DFT results

According to LAK with a full core hole on r2SCAN geometries, a hydroxyl's O at interstitial H (charge +1) in InGaZnO₄ in the amorphous state (remark: such values missed their lab check; a learned potential made the glass; some sites aren't minima in HSE06; some sites include a lasting rearrangement of the glass) has an onset energy of oxygen K-shell absorption (0.25 Mb crossing, 1 eV spectral broadening, calibrated with the measured ZnO peak, average of the 11 atoms with bonds to 1 In and 2 Zn) of 533.73 eV, a spectral center of mass of the oxygen K-edge XAS within 528–548 eV, after 1 eV broadening and alignment to the measured ZnO peak, mean over 61 sites of 539.41 eV, an O K-edge NEXAFS centroid position over 528–548 eV, lowest among 61 sites, after broadening by 1 eV and aligning to the peak measured for ZnO of 538.94 eV, a center of gravity of the O K-edge absorption spectrum between 528 and 548 eV (broadened by 1 eV, calibrated against the measured peak of ZnO, highest of 61 sites) of 540.10 eV, a dispersion (1 s.d.) of oxygen K-edge X-ray absorption centroids across 61 sites of 0.24 eV and a mean O K-edge absorption centroid energy of the 4 O atoms bonded to 1 Ga and 1 Zn (window 528–548 eV, broadening 1 eV, energy scale calibrated to the measured peak of ZnO) of 539.33 eV.